DFT results

revTPSS predicts that Y3In2Ga2AlN8 in C222 (remark: doubtful: it includes the strain energy of another functional's geometry) has an energy of mixing from Y3In4AlN8 and Y3Ga4AlN8 in the C222 structure of 50.69 meV/atom.